Simulation summary

## AlGaSb2 (space group P-4m2, No. 115)
PBE results
elastic Debye temperature: 264.0 K